Calculated properties

zinc-blende SiC, C-site Li, q = +3, Li relaxed off-site to a vacancy–interstitial-like geometry, no electron–phonon scattering, defect density 1e20 cm⁻³ / r2SCAN + T-matrix and Boltzmann transport (remark: this method missed its lab check on dopants that give free carriers; the defect's scattering is probably a little low; may not be converged in the phonon mesh) / lattice thermal conductivity at 300 K with defect scattering from force-constant changes only: 216 W/m·K